DFT results

The etch step (*O)3Si(OH) + HF(g) + NH3(g) → (*O)2SiF(OH) + *OH + NH3(g) (HF breaking the Si-O back bond, with NH3 as the proton's relay) on SiO<sub>2</sub> (amorphous, free surface OH: 1.4 nm⁻²) (initial coordination shell of the reacting Si: 4 O at 1.62, 1.63, 1.65 and 1.66 Å, scissile bond 1.66 Å, supercell area 1.45 nm²) was studied in rev-vdW-DF2//r2SCAN+rVV10 (remark: r2SCAN+rVV10 missed its lab check on barriers; a higher saddle may lie on the way; one patch of a glass that a learned potential made; one site of one small amorphous model; the saddle covers only a later part of the step; the saddle may be that of another motion; the surface is metastable, as it has a lower form), where its kinetic barrier from the starting point of the reaction pathway equals 0.22 eV and its transition-state energy relative to the separated reactants equals -1.46 eV.